First-principles data

Calculations on a Sc-on-Zr substitution (Sc<sub>Zr</sub>) in monoclinic zirconium(IV) oxide (space group P2<sub>1</sub>/c) (charge -1, atom: Zr with 7 O at 2.01 to 2.30 Å, 3.9 Å from the defect) with r2SCAN yield a QTAIM atomic charge of Zr in the ground state of 2.65 e and a shift in the QTAIM atomic charge of Zr from its value in the defect-free crystal of -0.01 e.